LiNbO3-type zinc metagermanate (R3c) by LDA → me* 0.24 m_e
CaTa2O6 (calcium metatantalate) (C2/m), (010) surface, 5.7 Å thick by GGA-PBEsol → specific surface energy 1.05 J/m^2
BaRu2O6 (100) surface (Pbam), 12.0 Å thick by SCAN+rVV10 → N(E) within ~0.2 eV of EF 0.550 states/eV per atom
Ca2Zn7Ga (P-4m2), neutral Zn vacancy (site 1 of 5), 30-atom cell, from the pure elements by GGA-PBEsol → E_form 0.84 eV
Sc3Zr2N4 (R-3m) by SevenNet-l3i5 (machine-learned potential) → polycrystalline shear modulus in the Voigt-Reuss-Hill approximation 75.27 GPa, Young's modulus E in the Hill approximation 194.6 GPa, C11 298.3 GPa, C12 117.9 GPa, C13 86.44 GPa, C33 243.8 GPa
Mg4In4Sn (001) surface (I4/mmm), 6.6 Å thick by MACE-MPA-0 (machine-learned potential) → specific surface energy 0.51 J/m^2
Tl2MnSiSe4 (100) surface (I-42m), 4.0 Å thick by HISS (remark: not the ground state) → maximum local spin moment 4.607 Bohr magnetons
HfS2 (hafnium disulfide) (R-3m), sheet, 1 ML by r²SCAN+D3(BJ) → electron affinity χ 5.05 eV